According to r²SCAN, Fr4K2IBr5 (Cm, no. 8) has a frequency of the highest optical mode at Γ in the computed cell of 122.2 cm-1 and an enthalpy of mixing ΔH_mix from the P-3m1 end members Fr2KI3 and Fr2KBr3 of 2.882 meV atom⁻¹. According to GGA-PBEsol, Mg5S3Te2 (Imm2, no. 44) has a frequency of the highest optical mode at Γ in the computed cell of 360.4 cm-1.